At the r²SCAN+rVV10 level, BaCuAs (P63/mmc) shows a Debye sound velocity of 2.78 km s⁻¹, a maximum sound velocity over all directions of 4.43 km s⁻¹, a lowest elastic wave velocity along any direction of 2.40 km s⁻¹, a characteristic acoustic impedance of the polycrystalline material of 26.4 MRayl and a Cahill's glass limit of the phonon thermal conductivity at 300 K of 0.58 W m⁻¹ K⁻¹.
At the r²SCAN level, S1 Si1 Ti1 (P4/nmm) (remark: metallic, and in good metals electrons carry most of the heat) shows a Debye sound velocity of 5.45 km s⁻¹, a maximum sound velocity over all directions of 8.85 km s⁻¹, a lowest elastic wave velocity along any direction of 4.68 km s⁻¹, a characteristic acoustic impedance of the polycrystalline material of 32.8 MRayl and a Cahill's glass limit of the phonon thermal conductivity at 300 K of 1.28 W m⁻¹ K⁻¹.
According to r²SCAN, Cs1 N40 Si16 Ta14 W2 (Amm2) (remark: metallic, and in good metals electrons carry most of the heat) has a Debye sound velocity of 1.21 km s⁻¹, a maximum sound velocity over all directions of 8.09 km s⁻¹, a lowest elastic wave velocity along any direction of 0.54 km s⁻¹, a characteristic acoustic impedance of the polycrystalline material of 32.1 MRayl and a Cahill's glass limit of the phonon thermal conductivity at 300 K of 0.89 W m⁻¹ K⁻¹.
According to r²SCAN, Ge1 O18 Ta2 Zr6 (C2/c) has a Debye sound velocity of 3.86 km s⁻¹, a maximum sound velocity over all directions of 7.11 km s⁻¹, a lowest elastic wave velocity along any direction of 2.97 km s⁻¹, a characteristic acoustic impedance of the polycrystalline material of 41.9 MRayl and a Cahill's glass limit of the phonon thermal conductivity at 300 K of 1.18 W m⁻¹ K⁻¹.
According to r²SCAN+rVV10, rock-salt strontium selenide has a Debye sound velocity of 2.85 km s⁻¹, a maximum sound velocity over all directions of 4.93 km s⁻¹, a lowest elastic wave velocity along any direction of 2.24 km s⁻¹, a characteristic acoustic impedance of the polycrystalline material of 20.0 MRayl and a Cahill's glass limit of the phonon thermal conductivity at 300 K of 0.52 W m⁻¹ K⁻¹.